Calculated properties

compound & symmetry & case & method & remark & result \\
\hline
RhKRb$_{2}$F$_{6}$(110) & Fm$\bar{3}$m, cubic & thickness t = 6.3 Å & r²SCAN & - & CBM depth below vacuum 1.99 eV \\
InGeI$_{3}$(110) & Cmcm, orthorhombic & thickness t = 8.3 Å & LDA & - & VBM depth below vacuum 5.89 eV \\
Hg$_{3}$ZnBeTe$_{5}$ & Pm, monoclinic & - & HSE06 & - & strong-absorption edge at α = 10 × 10⁴ cm⁻¹ 2.176 eV; reflectivity R(λ = 589 nm) 31.28 %; refractive index at a wavelength of 589 nm 3.477; extinction coefficient at 589 nm 0.442; refractive index at a wavelength of 193 nm 1.949; extinction coefficient at 193 nm 2.180 \\
In3AlAs4 & Pm & - & HSE06 & - & computed widest band gap in the vicinity of the Fermi level 0.931 eV; computed energy gap between occupied and unoccupied states 0.931 eV \\
BiSbSTe$_{2}$ & Cm, monoclinic & - & HSE06@PBE & - & computed bandgap 0.87 eV \\
TaTi5Fe2 & P-4m2 & - & r²SCAN+rVV10 & doubtful: the cell and its end members may not have kept one structure & mixing enthalpy with respect to Pm$\bar{3}$n Ta$_{3}$Fe and Pm$\bar{3}$n Ti$_{3}$Fe -4.696 meV atom⁻¹ \\
Ga$_{6}$TeSe$_{2}$S$_{3}$ & P3m1, trigonal & cadmium at the gallium position ($\mathrm{Cd_{Ga}}$) (site 3 of 6), 1 out of 18 & LDA & doubtful: it includes the strain energy of another functional's geometry & energy of substitution 0.79 eV \\
InAg$_{5}$Au$_{6}$ & - & (001)-oriented film, approximately 12 Å in thickness, {110}-oriented in the parent tetragonal frame, mercury in place of the outermost gold & r²SCAN & - & computed bandgap 0.00 eV \\
Ru$_{5}$Nb(100) & Cmmm, orthorhombic & thickness t = 5.7 Å & PBEsol & - & electronic DOS in a window of about ±0.2 eV centered on the Fermi energy 1.569 states/eV per atom \\
Au$_{5}$MgAs & P4/mmm, tetragonal & silver at the gold position ($\mathrm{Ag_{Au}}$) (10-fold site), 1 out of 20 & HISS & - & electronic DOS in a window of about ±0.4 eV centered on the Fermi energy 0.307 states/eV per atom \\
nickel pyrovanadate & C2/m, monoclinic & nitrogen at the oxygen position ($\mathrm{N_{O}}$) (2-fold site), 1 out of 21 & r²SCAN & - & total spin magnetic moment of the cell 11 μB; largest local magnetic moment (spin contribution) 1.658 μB \\
FePdP & P4/nmm & (100) surface, 9.0 Å film & r²SCAN & - & electronic DOS in a window of about ±0.2 eV centered on the Fermi energy 0.543 states/eV per atom; DOS spin polarization near E$_{F}$ -43.86 %; largest local magnetic moment (spin contribution) 2.454 μB \\
ordered In$_{0.5}$Al$_{0.5}$P$_{0.5}$As$_{0.5}$ & P1, triclinic & neutral vacant phosphorus site ($\mathrm{Va_{P}}$) (next to 3 Al and 1 In), supercell size: 32 atoms & DD-r²SCANH & - & computed energy gap between occupied and unoccupied states 0.728 eV; total spin magnetic moment of the cell 1 μB; largest local magnetic moment (spin contribution) 0.118 μB \\
Co3Ga2Al2 & R-3m & (0001) surface, 6.4 Å film & SOGGA & - & electronic DOS in a window of about ±0.2 eV centered on the Fermi energy 0.678 states/eV per atom \\
HfSn3S6Se2 & C2/m & As substituting for S (next to 3 Sn), 1 in 12 & r²SCAN & - & computed energy gap between occupied and unoccupied states 0.167 eV \\
PdF4 & Cmce & sheet, 2 layers & rev-vdW-DF2 & - & work function 9.27 eV \\